Simulation summary

We ran DFT (r2SCAN) on orthorhombic Ti₂RuCoSi₂ in Pmn2₁ and found that its atomic volume is 13.7 Å³ per atom.
When N substituting for C (N_C) in orthorhombic TiV₂C₂ in Immm (doped with 12.5% nitrogen) is calculated with DFT (LDA), the density of states within about 0.4 eV of the Fermi energy is 0.438 states/eV per atom.